Computed values

Crystal, Space group, Case, Theory, Remark, Result
amorphous In-Zn oxide (In:Zn = 2:1), -, "O atom (bonded to 2 In and 2 Zn; 1.83 Å from the defect) at interstitial H (charge +1; as a hydroxyl; nearest metals In at 2.6 Å, In at 2.6 Å, In at 2.7 Å, Zn at 2.8 Å and Zn at 2.9 Å)", HSE06 on r²SCAN geometries, such values missed their lab check; a learned potential made the glass, quadrupole coupling C_Q of ¹⁷O -1.85 MHz
monoclinic HfO2, P21/c, "Ba on Hf's site next to Zr on Hf's site, charge -1, spin 1/2, about C1 symmetry, nucleus: O with 2 Hf at 2.00 to 2.07 Å, 1 O at 2.04 Å and 1 Ba at 2.45 Å, 2.04 Å from the atom with the most spin", PBEsol on HSE06 geometries, this charge is never the stable one, isotropic ¹⁷O hyperfine coupling a -45.6 MHz; axial ¹⁷O hyperfine coupling b (A∥ = a + 2b) -65.6 MHz; quadrupole coupling eQVzz/h of ¹⁷O -5.68 MHz; net spin on the atom (in its Voronoi cell) 0.403 electrons
scission by aqueous HF2⁻ of the Zr–N bond in a Zr(OH)3-NHZr(OH)3 cluster modeling the oxidized surface of zirconium nitride, -, "3 further explicit waters, etchant at 1 mol/L, a path on which the metal first binds the new group", PBE0-D3(BJ)/SMD//B3LYP-D4, "this method missed its lab check; includes the metal's uptake of water; the metal may hold too few waters; forms with a further bridge, which can be much lower, were left out", Gibbs energy of the product complex relative to the separated reactants (25 °C) -239.6 kJ/mol
single Zr adatom at a close-packed step of Ta(110), -, -, transition-state theory on RPBE with PBEsol's prefactor, "the same calculation in r2SCAN+rVV10 missed its lab check on barriers; the prefactor is assumed, and may be tenfold off", rate per path of descending the step by exchange (25 °C) 810 s⁻¹; rate per path of descending the step by exchange (100 °C) 60000 s⁻¹; rate per path of descending the step by exchange (250 °C) 8.2e+06 s⁻¹; rate per path of descending the step by exchange (400 °C) 1.3e+08 s⁻¹
reactant complex of the gas-phase abstraction Rh(acac)3 + CH3 → Rh(CH3C(O)CHC(CH2)O)(acac)2 + CH4, -, doublet; acac: acetylacetonate, r²SCAN-D4//ωB97X-D3(BJ), not checked against measurements, enthalpy at 298 K relative to the separated reactants -7.3 kJ/mol
the aqueous cleavage of the Si-O bond of Si(OSi(OH)3)F2-OSi(OH)3 (a cluster model of SiO2) by HF2⁻, -, "3 further explicit waters, etchant at 1 mol/L, associative path", PBE0-D3(BJ)/SMD//B3LYP-D4, this method missed its lab check, "Gibbs energy barrier at 25 °C (largest rise from the reactants or any minimum reached first) 37.0 kJ/mol; log10 of the Eyring rate per bond in s⁻¹ (25 °C, 1 mol/L of etchant) 6.3"
gaseous TiFCl, -, name: chlorofluorotitanium, binary-encounter-Bethe (BEB) theory on G0W0 levels//ωB97X-D3(BJ), not checked against measurements, total electron-impact ionization cross section at 70 eV 8.51 Å²; total electron-impact ionization cross section at 100 eV 8.43 Å²; total electron-impact ionization cross section at 200 eV 6.95 Å²; total electron-impact ionization cross section at 500 eV 4.24 Å²; total electron-impact ionization cross section at 1000 eV 2.62 Å²
rutile TiO2, P42/mnm, "vanadium (V, which isn't a vacancy) on Ti's site, charge 0, spin 1/2, about C2v symmetry, nucleus: Ti with 6 O at 1.94 to 1.98 Å, 3.58 Å from the atom with the most spin, mean of 4 alike", r²SCAN on HSE06 geometries, hardly checked against measurements for such a metal; its structure isn't quite that of the measured centre; in a test radical the isotropic part was over 25% off the all-electron value, isotropic ⁴⁷Ti hyperfine coupling a -2.81 MHz; axial ⁴⁷Ti hyperfine coupling b (A∥ = a + 2b) -0.34 MHz
amorphous In-Ga oxide (In:Ga = 1:1), -, "Ga atom (neighbours O at 1.81, 1.89 and 1.91 Å; H at 1.61 Å; nearest metal In at 2.97 Å; 1.61 Å from the defect) at an O vacancy holding one H (charge -1; as H on metal; the missing O was bonded to 3 In and 1 Ga; nearest metals Ga at 1.9 Å, In at 2.4 Å, In at 2.6 Å, In at 2.7 Å and In at 3.1 Å)", DFT-r2SCAN, "such values missed their lab check; a learned potential made the glass; it may ionize in a larger cell; metals trap two of the electrons, and in HSE06 such forms are almost never as stable as charge +1; includes a lasting rearrangement of the glass", quadrupole coupling C_Q of ⁷¹Ga 31.0 MHz; field-gradient asymmetry η 0.73
Si on Ga's site near the interface of amorphous HfO2 on amorphous InGa3Zn2O8, -, "0.6 Å into the amorphous InGa3Zn2O8 from interface 2, at a site bonded to 4 O, Fermi level at the VBM of amorphous InGa3Zn2O8, against Si and α-Ga", HISS, one site in one model; a hybrid's energy for a metal is a doubtful reference; not checked against measurements, formation energy (charge +1) -5.62 eV
amorphous In-Ga oxide (In:Ga = 2:1), -, "O atom (bonded to 3 In and 1 Ga; 2.67 Å from the defect) at an O vacancy holding one H (charge +1; as H on metal; the missing O was bonded to 4 In; nearest metals In at 2.2 Å, In at 2.2 Å, In at 2.4 Å, In at 2.6 Å and In at 3.6 Å)", DFT-r2SCAN, "not checked against measurements; a learned potential made the glass; without the cell's charged background, about 0.2 eV higher per unit of positive charge; with the core hole its sign may differ", initial-state O 1s binding-energy shift (relative to its element's mean in the defect-free film) 0.45 eV; initial-state O 1s binding-energy shift (relative to the same atom without the defect) 0.30 eV
MoP, P-6m2, "F trapped at a vacancy of Mo, F next to 2 Mo and 4 P", RPBE on rescaled r²SCAN geometries, not checked against measurements, "binding energy of interstitial F to the vacancy (positive if they attract, without zero-point energy) 2.08 eV; binding energy of interstitial F to the vacancy (positive if they attract, with zero-point energy from r2SCAN) 2.10 eV"
amorphous In-Ga-Zn-O (In:Ga:Zn = 1:1:2), -, "O atom (neighbours Zn at 1.92 Å (which has 4 O), Zn at 1.95 Å (4 O), In at 2.02 Å (5 O)), defect-free, quenched sample 5, 1 eV broadening, energy scale calibrated to ZnO's measured peak", r²SCAN with a full core hole, such values missed their lab check; a learned potential made the glass, onset of the O K-edge absorption (where the cross-section reaches 0.25 Mb) 530.89 eV; centroid of the O K-edge absorption (over 528 to 548 eV) 538.65 eV; peak energy of the O K-edge absorption (1st of 4 peaks) 532.8 eV; peak energy of the O K-edge absorption (2nd of 4 peaks) 534.6 eV; peak energy of the O K-edge absorption (3rd of 4 peaks) 538.2 eV; peak energy of the O K-edge absorption (4th of 4 peaks) 543.9 eV
bixbyite In2O3, Ia-3, "Zr on In's site next to a vacancy of In, charge -1, spin 1/2, on the In site with 6 O at a mean 2.18 Å and the In site with 6 O at a mean 2.19 Å, about C1 symmetry, nucleus: O with 4 In at 2.14 to 2.27 Å, 2.67 Å from the atom with the most spin", DFT-HSE06, this charge is never the stable one, net p spin on the atom (in its PAW sphere) 0.036 electrons
Ta solute in the Σ19 (331)/[1-10] symmetrical tilt grain boundary of fcc Cu, -, one solute atom per 1.11 nm², RPBE, only its sign in r2SCAN was checked against measurements, Rice-Wang change in the work of separation per solute atom (negative if embrittling) (solute at its most stable site on either fracture surface) 0.12 eV
Si22C22O33H66 supercell representing low-k OSG (SiCOH) with one terminal methyl per Si, -, "one Kr atom, at one cell's lowest site, centred 2.64 Å from the nearest atom of the undisturbed glass, closest contact Kr to H 2.80 Å", rev-vdW-DF2 on r²SCAN+rVV10 geometries, not checked against measurements; the glass is a bond-switching model, "solution energy (from the free gas, negative if bound) -0.18 eV"